{"formula": "chd* → cyclo[CH2CHCHCHCHCH]* + H* on Mo(110) with 10.7 CO nm⁻² preadsorbed", "case": "1.12 nm² cell, chd: 1,3-cyclohexadiene", "xc": "harmonic transition-state theory on optB88-vdW//rev-vdW-DF2", "remark": "the same calculation in rev-vdW-DF2 missed its lab check on clean surfaces' barriers; may be too fast, as any rise to the separated fragments isn't counted", "log10 of the rate constant of the forward reaction in s⁻¹ at 200 °C": -0.9, "log10 of the rate constant of the forward reaction in s⁻¹ at 300 °C": 0.9, "log10 of the rate constant of the forward reaction in s⁻¹ at 400 °C": 2.3}
{"formula": "In-terminated InP(001)/HfO2 heterostructure", "case": "O atom (bonded to 1 H at 0.97 Å, 2 In at 2.30 to 2.32 Å and 1 Hf at 2.50 Å; bonded to the added H; 0.3 Å into the amorphous HfO2 from the interface) at interstitial H (charge +1; at the interface) in a stack", "xc": "PBEsol ΔSCF on HSE06 geometries", "remark": "atoms' shifts narrowly missed their lab check; one small model of the interface", "O 1s chemical shift from the average binding energy in the bulk-like region of the amorphous HfO2 in the absence of the defect [eV]": 1.44, "O 1s core-level shift in the initial-state approximation, relative to the average for atoms inside the amorphous HfO2 in the absence of the defect [eV]": 1.39, "final-state contribution to the O 1s core-level shift relative to the mean line inside defect-free amorphous HfO2 [eV]": 0.05}
{"formula": "Nb", "sg": "Im-3m, #229", "case": "Ta_Nb + O_i defect complex, separated by 2.04 Å, 4 host atoms adjacent to both, 5 Nb around O, 108-site supercell", "xc": "RPBE on rescaled r2SCAN geometries", "remark": "not checked against measurements", "binding energy (positive for attraction) [eV]": -0.034}
{"formula": "two-dimensional TaOBr2 monolayer with the NbOI2-type lattice", "case": "structural relaxation initialized in a polar state", "xc": "r2SCAN+rVV10", "remark": "this method missed its lab check; it has no polar well", "chain-axis polar displacement of the metal ions [Å]": 0.000}